Simulation summary

adlayer of atomic I on Al-terminated D023-ZrAl3(110), lateral cell area: 1.47 nm² by r2SCAN+rVV10//rev-vdW-DF2 (remark: not checked against measurements; the surface itself rearranges; at best metastable in rev-vdW-DF2; may be far too high, as forms that rebuild the surface were set aside) => mean energy of formation per adsorbate from I2(g) at 7.5 per nm² -1.48 eV
an adlayer of NH on Ir(100), 1.19 nm² cell by RPBE//rev-vdW-DF2 (remark: lies above a mixture of thinner and denser layers in rev-vdW-DF2) => adsorbate formation energy averaged over the layer, 11.8 nm⁻², with chemical potentials set by NH3(g) and H2(g) 0.87 eV
adlayer of Cp on Si/Ti-terminated C54-TiSi2(131) (axes a < b < c), lateral cell area: 1.84 nm² by optB88-vdW//rev-vdW-DF2 (remark: not checked against measurements; a forced packing, past saturation) => adsorbate formation energy averaged over the layer, 5.4 nm⁻², with chemical potentials set by CH4(g) and H2(g) 5.65 eV
adlayer of Me-amd on Al/Cu-terminated η2-CuAl(001) (axes b < c < a), 1.23 nm² cell, Me-amd: N,N'-dimethylacetamidinate by RPBE//rev-vdW-DF2 (remark: not checked against measurements; the surface itself rearranges; at best metastable in rev-vdW-DF2; may be far too high, as forms that rebuild the surface were set aside) => mean formation energy per adsorbate at 4.9 per nm², referenced to CH4(g), NH3(g) and H2(g) 6.37 eV
CH3O overlayer on the Al/Cu-terminated θ-CuAl2(101) surface, lateral cell area: 1.41 nm² by RPBE//rev-vdW-DF2 (remark: not checked against measurements; lies above a mixture of thinner and denser layers in rev-vdW-DF2) => mean formation energy per adsorbate at 2.8 per nm², referenced to CH4(g), H2O(g) and H2(g) 0.51 eV
Ru-covered RuAl(110) surface with Al/Ru termination (atomic Ru adlayer), lateral cell area: 1.01 nm² by r2SCAN+rVV10//rev-vdW-DF2 (remark: not checked against measurements; the slab's lower magnetic state isn't used) => mean formation energy per adsorbate under Ru-rich conditions (μ_Ru of the bulk solid) at 1.0 nm⁻² 1.58 eV, mean formation energy per adsorbate under Ru-rich conditions (μ_Ru of the bulk solid) at 15.8 nm⁻² 0.48 eV, mean formation energy per adsorbate under Ru-rich conditions (μ_Ru of the bulk solid) at 16.8 nm⁻² 0.49 eV
Al-terminated NiAl(100) with an adlayer of C2H5, lateral cell area: 1.0 nm² by rev-vdW-DF2 (remark: not checked against measurements) => adsorbate formation energy averaged over the layer, 8.0 nm⁻², with chemical potentials set by CH4(g) and H2(g) 0.92 eV, adsorbate formation energy averaged over the layer, 9.0 nm⁻², with chemical potentials set by CH4(g) and H2(g) 1.07 eV
N-covered Rh(100) surface (atomic N adlayer), lateral cell area: 1.16 nm² by r2SCAN+rVV10//rev-vdW-DF2 => mean energy of formation per adsorbate from N2(g) at 0.9 per nm² -0.71 eV, mean energy of formation per adsorbate from N2(g) at 3.4 per nm² -0.71 eV, mean energy of formation per adsorbate from N2(g) at 5.2 per nm² -0.67 eV, mean energy of formation per adsorbate from N2(g) at 6.9 per nm² -0.66 eV, mean energy of formation per adsorbate from N2(g) at 7.7 per nm² -0.50 eV